Formula & Symmetry & Case & experiment & Functional & Remark & ΔE$_{f}$ [eV per atom] \\
\hline
rutile-type silica & - & - & formation enthalpy -874.4 kJ/mol (stishovite, 298 K) & revPBE & - & -2.40 \\
ErAgSn & F-43m & - & - & SevenNet-0 (machine-learned potential) & - & -0.53 \\
cubic ordered In$_{0.75}$Ga$_{0.25}$As & P-43m & - & - & GGA-PBEsol & doubtful: it includes the strain energy of another functional's geometry & -0.20 \\
orthorhombic BiAlO$_{3}$ & Imma & - & - & AM05 & doubtful: it includes the strain energy of another functional's geometry & -2.10 \\
monoclinic Hf$_{3}$NbTi$_{2}$C$_{6}$ & C2/m & - & - & PET-MAD-S 1.6 (machine-learned potential) & - & -1.03 \\
rhombohedral Ga$_{4}$Al$_{3}$As$_{7}$ & R3m & R3m order with 43% unlike pairs & - & PET-MAD-S 1.6+D3(BJ) (machine-learned potential) & - & -0.51 \\
Co4NiSi10 & C2/m & - & - & r²SCAN & - & -0.42 \\
monoclinic W$_{2}$VSi$_{3}$ & Cm & - & - & WC & doubtful: it includes the strain energy of another functional's geometry & -0.28 \\
L12 PdPt$_{3}$ & - & - & - & GGA-PBEsol & - & -0.03 \\
tetragonal AlTaC$_{2}$ & P4/mmm & - & - & GGA-PBEsol & - & -0.15 \\
monoclinic TiTaC$_{2}$ & P2/m & - & - & LAK & doubtful: it includes the strain energy of another functional's geometry & -0.87 \\
ScAlSi & P-6m2 & - & - & PET-OMat-S (machine-learned potential) & - & -0.44 \\